First-principles data

Crystal, Case, Method, Remark, Energy of substitution [eV]
romarchite (stannous oxide), "Ag incorporated on the Sn sublattice (Ag_Sn), 1 in 16", OFR2, doubtful: it includes the strain energy of another functional's geometry, 1.87